With hybrid DFT (HSE06), we obtain for cadmium thiogallate (CdGa2S4) a calculated smallest valence-to-conduction band separation at the same k-point of 3.37 eV. As measured, it has a smallest direct gap of 3.25 eV (thiogallate, 300 K, forbidden transition, optical).
Calculations on the (103) facet of ThNi2Si2 [I4/mmm] with RPBE (remark: on (103), nearest to Si) yield a final-state energy EFS for N2 dissociation (adjacent fragments, RPBE) of -0.83 eV.
With r2SCAN+rVV10, we obtain for the (110) facet of cubic AlP (against: water) a VBM depth below vacuum (semi-local functional) of 5.94 eV and an electron affinity at the semilocal level of 4.13 eV.
Calculations on Ge-containing Si(001) at −4% strain in equilibrium with a reservoir of Sb at Δμ = −0.04 eV with r2SCAN yield a surface energy γ of 0.399 J/m^2, a chemical potential Δμ at clearing of -0.942 eV, a distance in Δμ to the closest phase boundary of 0.90 eV and a ΔE_seg of -0.0548 eV.
With PBE, we obtain for the Rh3Ag/Rh(111) surface (T = 0 °C) a d-band centre position Ed of -1.82 eV, a minimum exchange energy with the second layer of 0.82 eV, an Ead of CO of -2.00 eV and a C–O stretch frequency of on-top CO of 2016 cm-1.
Calculations on KCa(N3)3 [R-3m] with hybrid DFT (HSE06) yield a calculated smallest valence-to-conduction band separation at the same k-point of 4.99 eV, a calculated density of 1.85 g cm⁻³ and an energy above the convex hull of competing phases of 140 meV/atom.
Calculations on the (101) surface of ZrCoSn [Pnma] with RPBE yield a N adsorption energy (RPBE) of -1.27 eV.
With DFT (r2SCAN), we obtain for CsTaNbS4 [Cmm2] a magnetic moment per atom of 0.00 μB per atom.